First-principles data

## rock-salt MgO, Ga–Sc defect pair (Ga(Mg)–Sc(Mg)), charge +1, spin 1/2, about C2v symmetry, nucleus: O with 1 Ga at 2.02 Å and 5 Mg at 2.11 to 2.15 Å, 2.02 Å from the atom with the most spin, mean of 2 alike
r²SCAN on HSE06 geometries results
remark: this charge is never the stable one; in a test radical the isotropic part was over 25% off the all-electron value
isotropic ¹⁷O hyperfine coupling a: -86.7 MHz
axial ¹⁷O hyperfine coupling b (A∥ = a + 2b): -8.34 MHz

## HfO2 (space group Pca21), Ta on Hf's site next to interstitial H, charge -3, spin 1/2, about C1 symmetry, nucleus: O with 3 Hf at 2.04 to 2.61 Å and 1 Ta at 2.11 Å, 2.11 Å from the atom with the most spin
HSE06 results
remark: the electron may be partly the host's own
isotropic ¹⁷O hyperfine coupling a: -0.33 MHz
axial ¹⁷O hyperfine coupling b (A∥ = a + 2b): -4.74 MHz
net spin on the atom (in its Voronoi cell): 0.040 electrons
net p spin on the atom (in its PAW sphere): 0.013 electrons

## wurtzite ZnO (space group P63mc), Ag on Zn's site next to interstitial H, charge +1, spin 1/2, about Cs symmetry, nucleus: O with 3 Zn at 1.94 to 2.01 Å and 1 Ag at 2.02 Å, 2.02 Å from the atom with the most spin, mean of 2 alike
DD-PBE0 on HSE06 geometries results
remark: sensitive to the k-mesh
isotropic ¹⁷O hyperfine coupling a: -17.0 MHz
axial ¹⁷O hyperfine coupling b (A∥ = a + 2b): -24.5 MHz
quadrupole coupling eQVzz/h of ¹⁷O: -2.67 MHz
net spin on the atom (in its Voronoi cell): 0.146 electrons

## HfSiO4 (space group I41/amd), Mn on Hf's site, charge +1, spin 2, about Cs symmetry, nucleus: O with 1 Si at 1.65 Å, 1 Mn at 1.90 Å and 1 Hf at 2.38 Å, 1.9 Å from the atom with the most spin
HSE06 results
remark: the ground state is unsure
isotropic ¹⁷O hyperfine coupling a: 1.61 MHz
axial ¹⁷O hyperfine coupling b (A∥ = a + 2b): 2.68 MHz
quadrupole coupling eQVzz/h of ¹⁷O: -5.50 MHz
field-gradient asymmetry η: 0.85
net spin on the atom (in its Voronoi cell): 0.000 electrons
net s spin on the atom (in its PAW sphere): -0.001 electrons

## theta-Al2O3 (space group C2/m), Si on Al's site next to Si on Al's site, charge +1, spin 1/2, on the Al site with 4 O at a mean 1.77 Å and the Al site with 4 O at a mean 1.77 Å, about Cs symmetry, nucleus: O with 1 Si at 1.71 Å and 3 Al at 2.00 to 2.06 Å, 1.71 Å from the atom with the most spin, mean of 2 alike
r²SCAN on HSE06 geometries results
remark: this charge is never the stable one; in a test radical the isotropic part was over 25% off the all-electron value
isotropic ¹⁷O hyperfine coupling a: -67.2 MHz
axial ¹⁷O hyperfine coupling b (A∥ = a + 2b): -7.42 MHz

## monoclinic ZrO₂ (space group #14), substitutional Au on the Zr site, charge -2, spin 1/2, about C1 symmetry, nucleus: O with 2 Zr at 1.98 to 2.12 Å and 1 Au at 2.06 Å, 2.06 Å from the atom with the most spin
HSE06 results
isotropic ¹⁷O hyperfine coupling a: -60.4 MHz
axial ¹⁷O hyperfine coupling b (A∥ = a + 2b): -14.6 MHz
quadrupole coupling eQVzz/h of ¹⁷O: -4.10 MHz
field-gradient asymmetry η: 0.29
net spin on the atom (in its Voronoi cell): 0.090 electrons
net s spin on the atom (in its PAW sphere): 0.007 electrons

## rutile TiO₂, F–Mg defect pair (F(O)–Mg(Ti)), charge 0, spin 1/2, about C1 symmetry, nucleus: O with 3 Ti at 1.92 to 2.05 Å, 2.77 Å from the atom with the most spin, mean of 2 alike
HSE06 results
remark: this charge is never the stable one
isotropic ¹⁷O hyperfine coupling a: -3.07 MHz
axial ¹⁷O hyperfine coupling b (A∥ = a + 2b): -3.19 MHz
quadrupole coupling eQVzz/h of ¹⁷O: 1.71 MHz
field-gradient asymmetry η: 0.73
net spin on the atom (in its Voronoi cell): 0.016 electrons
net p spin on the atom (in its PAW sphere): 0.015 electrons

## ZrSiO₄ (space group #141), Al–N defect pair (Al(Si)–N(O)), charge +3, spin 1/2, about C1 symmetry, nucleus: O with 1 Si at 1.63 Å and 2 Zr at 2.16 to 2.23 Å, 3.17 Å from the atom with the most spin
r²SCAN on HSE06 geometries results
remark: in a test radical the isotropic part was over 25% off the all-electron value
isotropic ¹⁷O hyperfine coupling a: -1.74 MHz
axial ¹⁷O hyperfine coupling b (A∥ = a + 2b): -1.13 MHz

## HfZrO4 (space group Pc), Ta on Hf's site next to Y on Zr's site, polar orthorhombic phase, Hf and Zr in alternate (001) planes, charge +1, spin 1/2, about C1 symmetry, nucleus: O with 2 Hf at 2.09 to 2.13 Å, 1 Zr at 2.20 Å and 1 Y at 3.02 Å, 2.7 Å from the atom with the most spin
PBEsol on HSE06 geometries results
remark: a lower, rearranged state exists
isotropic ¹⁷O hyperfine coupling a: -6.01 MHz
axial ¹⁷O hyperfine coupling b (A∥ = a + 2b): -12.6 MHz
quadrupole coupling eQVzz/h of ¹⁷O: 0.90 MHz
net spin on the atom (in its Voronoi cell): 0.080 electrons

## alpha-quartz SiO2 (space group P3221), Hf on Si's site next to interstitial Cu, charge 0, spin 1/2, about C1 symmetry, nucleus: O with 1 Si at 1.59 Å and 1 Hf at 1.98 Å, 2.64 Å from the atom with the most spin
HSE06 results
remark: this charge is never the stable one
isotropic ¹⁷O hyperfine coupling a: -39.2 MHz
axial ¹⁷O hyperfine coupling b (A∥ = a + 2b): -13.5 MHz
quadrupole coupling eQVzz/h of ¹⁷O: -2.77 MHz
field-gradient asymmetry η: 0.33
net spin on the atom (in its Voronoi cell): 0.098 electrons
net s spin on the atom (in its PAW sphere): 0.005 electrons

## bixbyite In₂O₃, Ga–N defect pair (Ga(In)–N(O)), charge +2, spin 1/2, on the In site with 6 O at a mean 2.19 Å, about C1 symmetry, nucleus: O with 1 Ga at 2.05 Å and 3 In at 2.16 to 2.20 Å, 2.92 Å from the atom with the most spin
PBEsol on HSE06 geometries results
isotropic ¹⁷O hyperfine coupling a: -7.58 MHz
axial ¹⁷O hyperfine coupling b (A∥ = a + 2b): -4.20 MHz
quadrupole coupling eQVzz/h of ¹⁷O: -1.48 MHz
net spin on the atom (in its Voronoi cell): 0.026 electrons

## hexagonal La₂O₃, Ge–Ge defect pair (Ge(La)–Ge(La)), charge -1, spin 1/2, about C1 symmetry, nucleus: O with 4 La at 2.30 to 2.56 Å, part of the defect, 3.38 Å from the atom with the most spin
DD-PBE0 on HSE06 geometries results
remark: this charge is never the stable one
isotropic ¹⁷O hyperfine coupling a: -0.29 MHz
axial ¹⁷O hyperfine coupling b (A∥ = a + 2b): -0.22 MHz
quadrupole coupling eQVzz/h of ¹⁷O: -1.10 MHz
net spin on the atom (in its Voronoi cell): 0.000 electrons

## tetragonal GeO₂, substitutional Zn on the Ge site, charge +1, spin 3/2, about C2h symmetry, nucleus: O with 3 Ge at 1.87 to 1.92 Å, 2.54 Å from the atom with the most spin, mean of 4 alike
PBEsol on HSE06 geometries results
remark: another electronic state than HSE06's; not a gapped ground state in this method
isotropic ¹⁷O hyperfine coupling a: -1.23 MHz
axial ¹⁷O hyperfine coupling b (A∥ = a + 2b): -3.52 MHz
quadrupole coupling eQVzz/h of ¹⁷O: 6.70 MHz
net spin on the atom (in its Voronoi cell): 0.062 electrons

## cubic BN, C–O defect pair (C(B)–O(N)), charge +1, spin 1/2, about C3v symmetry, nucleus: O with 3 B at 1.53 Å, part of the defect, 2.16 Å from the atom with the most spin
DD-PBE0 on HSE06 geometries results
isotropic ¹⁷O hyperfine coupling a: -109 MHz
axial ¹⁷O hyperfine coupling b (A∥ = a + 2b): -13.4 MHz
quadrupole coupling eQVzz/h of ¹⁷O: 7.58 MHz
net spin on the atom (in its Voronoi cell): 0.082 electrons

## Si2N2O (space group Cmc21), Ni on Si's site, charge -2, spin 1, about C1 symmetry, nucleus: O with 1 Si at 1.57 Å and 1 Ni at 1.88 Å, 1.88 Å from the atom with the most spin
PBEsol on HSE06 geometries results
isotropic ¹⁷O hyperfine coupling a: -16.7 MHz
axial ¹⁷O hyperfine coupling b (A∥ = a + 2b): -3.46 MHz
quadrupole coupling eQVzz/h of ¹⁷O: -2.46 MHz
net spin on the atom (in its Voronoi cell): 0.080 electrons

## cubic Y₂O₃, Al–H defect pair (Al(Y)–Hᵢ), charge 0, spin 1/2, on the Y site with 6 O at a mean 2.28 Å, about C1 symmetry, nucleus: O with 4 Y at 2.24 to 2.30 Å and 1 H at 2.45 Å, 2.45 Å from the atom with the most spin
DD-PBE0 on HSE06 geometries results
remark: this charge is never the stable one
isotropic ¹⁷O hyperfine coupling a: -8.82 MHz
axial ¹⁷O hyperfine coupling b (A∥ = a + 2b): -5.19 MHz
quadrupole coupling eQVzz/h of ¹⁷O: 1.01 MHz
net spin on the atom (in its Voronoi cell): 0.028 electrons